Interstitial H next to interstitial N in wurtzite AlN (P63mc) was studied in HSE06 (remark: H_i–N_i(-4) may not be converged), where its total spin moment for q = -4 equals 0 μB.
$\mathrm{Vac_{O}}$ in Sr$_2$BiScO$_6$ (P2$_1$/c, No. 14) (Wyckoff position 4e (0.25, 0.71, 0.04), at the chemical potential limit most favorable to the defect) was studied in r2SCAN with HSE06 band edges (remark: further charges may be stable), where its formation energy with the Fermi level at midgap equals 1.12 eV.
Within HSE06, $\mathrm{Vac_{O}}$ in ceria (CeO$_2$) (Fm$\bar{3}$m, No. 225) (remark: a lower state of v_O(0) may be missing; a lower state of v_O(+1) may be missing) is found to have a charge-state transition level (0/1+) referenced to the VBM of 2.91 eV and a charge-state transition level (0/1+) under the CBM of 0.61 eV.
Within HSE06, a (001)-oriented surface of Ti$_3$Sn$_5$S$_{12}$ (Pm, No. 6) (terminated by S over Sn, from the bulk band edges) is found to have an IP of 5.57 eV.